Calculated properties

* Hf2RhGa3 (space group Cm): r²SCAN Re(ε) at 633 nm 1.8, absorptive part ε2 of the complex permittivity for 633 nm light 20
* Ti4SbN2S (space group P-6m2): r²SCAN Re(ε) at 633 nm -2.0, absorptive part ε2 of the complex permittivity for 633 nm light 19
* Ag2SnAsS4 (space group P1, no. 1): r²SCAN Re(ε) at 633 nm 12, absorptive part ε2 of the complex permittivity for 633 nm light 5.2
* LaY5Au6 (space group Cmmm, no. 65): r²SCAN Re(ε) at 633 nm -3.4, absorptive part ε2 of the complex permittivity for 633 nm light 8.4
* Ce2Ru2Pb (space group Cmmm, no. 65): r²SCAN Re(ε) at 633 nm 1.2, absorptive part ε2 of the complex permittivity for 633 nm light 33
* Ca2LaAl9 (space group R-3m): r²SCAN Re(ε) at 633 nm -14, absorptive part ε2 of the complex permittivity for 633 nm light 26
* Mg4PdSb (space group C2/c, no. 15): r²SCAN Re(ε) at 633 nm -4.2, absorptive part ε2 of the complex permittivity for 633 nm light 26
* Ca2Pt4GaSi3 (space group P-4m2, no. 115): r²SCAN Re(ε) at 633 nm -10, absorptive part ε2 of the complex permittivity for 633 nm light 13